Computed values

reaction SiIOCH(CH2N(CH3)2)(CH3)* → SiOCH(CH2N(CH3)2)(CH3)* + I* on Ni/Si-terminated NiSi(010) (axes b < a < c); rev-vdW-DF2; Si-I separation at the saddle point for the dissociating bond 2.96 Å; magnitude of the imaginary vibrational wavenumber at the saddle point, slab kept rigid 127 1/cm; Q_ads^TS (Bader, net) -0.36 e; E_ZPE(TS) − E_ZPE(IS) 0.00 eV